Simulation summary

InGaNAs (Pmm2) was studied in PET-OMat-S (machine-learned potential), where its G_H equals 31.05 GPa and its E_VRH equals 82.50 GPa.

Within EAM (force field), Fe2PtNi (Cmmm) is found to have a G_H of 49.35 GPa, an E_VRH of 135.1 GPa, a ν (Hill average) of 0.369, a polycrystalline longitudinal sound velocity of 4.300 km s⁻¹, a speed of sound (shear waves, polycrystal) of 1.960 km s⁻¹ and an elastic Debye temperature θ_D of 288.8 K.

Within PET-MAD-S 1.6 (machine-learned potential), hcp iron (P6₃/mmc) is found to have a G_H of 158.8 GPa, an E_VRH of 398.0 GPa, a stiffness matrix element C11 of 490.8 GPa, a stiffness matrix element C12 of 154.4 GPa, a stiffness matrix element C13 of 144.5 GPa and a stiffness matrix element C33 of 550.3 GPa. Experiment gives Fe (Im-3m) a shear modulus of 80.26 GPa (298 K) and a Young's modulus of 211.4 GPa (293 K, soft iron).

Within PET-OMat-S (machine-learned potential), PNbO₄ (Cmmm) is found to have a G_H of 132.2 GPa, an E_VRH of 336.3 GPa, a ν (Hill average) of 0.272, a polycrystalline longitudinal sound velocity of 8.972 km s⁻¹, a speed of sound (shear waves, polycrystal) of 5.019 km s⁻¹ and an elastic Debye temperature θ_D of 774.4 K.